DFT results

rVV10 predicts that Cu2SnCl6 (R-3) has a B_0 of 21 GPa.
PBEsol predicts that LaAlCO (P63mc) has a B_0 of 137 GPa.
PET-OMAD-S (machine-learned potential) predicts that ScNiC2 (Amm2) has a B_0 of 171 GPa.
r2SCAN gives Pt4Ag6LiAu (I4/mmm) a B_0 of 138 GPa.
SevenNet-l3i5 (machine-learned potential) predicts that Sr2HfSe4 (I4/mmm) has a B_0 of 51 GPa.
HSE06 gives Mo2Al (I4/mcm) a B_0 of 218 GPa.
PET-MAD-S 1.6+D3(BJ) (machine-learned potential) predicts that Ga3Al4N7 (R3m) has a B_0 of 197 GPa.
PBEsol gives BaYNO (P4/mmm) a B_0 of 109 GPa.
PET-OMat-S (machine-learned potential) predicts that ordered Na2AuP0.5As0.5 (Amm2) has a B_0 of 28 GPa.
PET-OMat-S (machine-learned potential) gives Ni2Ag2Zn (I4/mmm) a B_0 of 122 GPa.
LDA gives SrHg3F8 (Pm-3m) a B_0 of 119 GPa.
r2SCAN gives Na2AuBr (Fm-3m) a B_0 of 24 GPa.
PET-OMat-S (machine-learned potential) predicts that TaNiAl2 (P4/mmm) has a B_0 of 160 GPa.
MACE-MPA-0 (machine-learned potential) predicts that ordered Ba0.25Ca0.75AgSn (C2) has a B_0 of 38 GPa.
rVV10 predicts that Ti4AsPS4 (P2/m) has a B_0 of 54 GPa.
r2SCAN gives Fe2GeS4 (I-42m) a B_0 of 43 GPa.